| crystal | symmetry | case | method | remark | result |
|---|---|---|---|---|---|
| Cu2FeSnSe4 | I-42m | - | DFT-PBE | - | mean atomic volume 23.6 A^3/atom |
| Al1 Ga5 N5 P1 | P3m1, trigonal | +0.75% shear, axes [11̄00] and [112̄0] | DFT-PBEsol | - | density of states within about 0.4 eV of the Fermi energy 0.051 states/eV per atom; E_strain 0.205 meV per atom; shear stress 0.687 GPa |
| MoSiC2 | R3m | - | PET-MAD-S 1.6 (machine-learned potential) | - | B0 213 GPa |
| Hg1 S5 Zn4 | R3m, rhombohedral | under uniaxial strain of +0.5% in the [11̄00] direction | MACE-MPA-0 (machine-learned potential) | - | E_strain 0.119 meV per atom; tension-positive uniaxial stress 0.356 GPa |
| Al1 Cu1 Ge1 Se4 | I4̄, tetragonal | biaxially strained by -2% in the (100) plane | vdW-DF-C09 | - | average electron effective mass 0.50 mₑ |
| In1 N2 Sc1 | C2/m, monoclinic | biaxially strained by -0.8% in the (001) plane | DFT-PBEsol | - | average electron effective mass 0.38 mₑ |
| C1 Ni1 O4 Sr1 | Ccc2, orthorhombic | - | PBE+U | - | largest on-site spin moment 1.760 Bohr magnetons |
| Ag1 Ga1 S1 Se1 | I2₁2₁2₁, orthorhombic | - | SevenNet-0 (machine-learned potential) | - | formation energy from the elements -0.48 eV/atom |
| C2 Ge7 Si3 | Cm, monoclinic | - | DFT-r2SCAN | - | ρ 4.721 g/cm3; average nearest-neighbor distance 2.191 angstrom; a 13.63 angstrom; b 3.678 angstrom; c-axis length 9.002 angstrom; β (conventional cell) 106.0 deg |
| Al2 Cu1 | I4/mmm, tetragonal | under uniaxial strain of +2% in the [100] direction | DFT-PBE | doubtful | E_strain 2.203 meV per atom |
| Ga1 P1 Ti1 | P6̄2m, hexagonal | - | MACE-MPA-0 (machine-learned potential) | - | formation energy from the elements -0.55 eV/atom |
| Ag3 Br2 Cl1 | P3̄m1, trigonal | - | PBE+D4 | without LO-TO splitting | top zone-centre optical mode 167 cm^-1 |
| orthorhombic PbCl₂ | - | biaxially strained by +1.5% in the (010) plane | DFT-r2SCAN | - | longest Cl–neighbour distance in the first coordination sphere 3.177 angstrom |
| In2 N7 Sc4 Y1 | Cm, monoclinic | under uniaxial strain of +3.6% in the [010] direction | DFT-PBEsol | - | average electron effective mass 0.39 mₑ |
| La2GeBr2 | - | sheet, +1.6% biaxial strain in its plane | DFT (LDA) | - | E_vac − E_VBM 4.83 eV |
| ZrVC2 | R-3m | -2.4% uniaxial strain along [11-20] | DFT (LDA) | - | mean atomic volume 10.4 A^3/atom |